DFT results

Lu₄CuTe₈ in Pm / r2SCAN+rVV10 / net transport spin polarization along the majority-spin direction: 0.0 % / RMS Fermi velocity vF,rms: 12.72 10⁵ m/s / ωp,min over all directions: 0.13 eV / ρλ product: 55.3 10⁻¹⁶ Ω m² / minimum ρλ over the transport axes: 18.8 10⁻¹⁶ Ω m² / highest plasma frequency ωp in any direction: 6.23 eV